DFT results

According to HSE (33% exact exchange) defect energies in mass action, GaSb–AlSb alloy (40% AlSb) doped with Be to 10^18.85 cm⁻³, grown at 700 °C, anion share 0.85 and a hydrogen partial pressure of 10^−3 bar, with a post-growth anneal at 350 °C has a log10 of the free hole concentration p in cm⁻³ of 18.85, a common logarithm of the compensating charge per cubic centimetre of 15.7, a log10 dopant solubility [cm^-3] of 19.97 and a chemical-potential supersaturation of -0.471 eV. At the VASP (PBEsol with hybrid band edges) level, cubic (3C) SiC with aluminum doping of 10^17.5 cm⁻³, annealed at 1200 °C after growth at 1800 °C, an anion share of 0.5 and a hydrogen pressure of 10^−1 bar (remark: hydrogen from H2 or its compound with the anion, whichever gives it the lower chemical potential) shows a log10 of the free hole concentration p in cm⁻³ of 17.45, an acceptor level above the valence band maximum of 0.0839 eV and a chemical-potential supersaturation of -1.13 eV. At the VASP (PBEsol) level, 50% ZnTe-alloyed CdTe:Li (N_Li = 10^20.7 cm⁻³, T_growth = 1000 °C, anion share = 1) shows a log10 of the free hole concentration p in cm⁻³ of 20.24, an acceptor level above the valence band maximum of 0.0472 eV, a common logarithm of the compensating charge per cubic centimetre of 19.75 and a chemical-potential supersaturation of -0.0969 eV. At the HSE06 defect energies in mass action level, the 4H polytype of SiC containing 10^18.7 Al dopant atoms/cm³ after growth at 1500 °C with anion share 1 shows a log10 of the free hole concentration p in cm⁻³ of 17.57, a common logarithm of the compensating charge per cubic centimetre of 13.65 and a chemical-potential supersaturation of -0.382 eV.